First-principles data

VPtSi (Pnma, orthorhombic) by PBEsol (remark: not the ground state) -> E_form -0.7 eV atom⁻¹
HfZrSi2O8 (I-4, tetragonal), ε_biax = -1.2% in the (001) plane by PBEsol -> frequency of the lowest Γ-point optical mode (negative values denote imaginary frequencies) 170.6 cm-1, mean κ_lat (T = 300 K) 13.86 W/(m K), phonon thermal conductivity κph in the plane normal to c at 300 K 15.76 W/(m K), c-axis lattice thermal conductivity at 300 K 10.07 W/(m K), average lattice thermal conductivity of the isotopically pure crystal at 300 K 14.00 W/(m K)
BeZnSi2Sb2P2 (C2, monoclinic) by PBEsol -> polycrystalline P-wave velocity 5.618 km/s, transverse acoustic velocity vT in polycrystalline form 3.267 km/s, Debye temperature from elastic constants 389.4 K
SrLaPt2Zn2 (P-3m1, trigonal) by BEEF-vdW -> incompressibility 59 GPa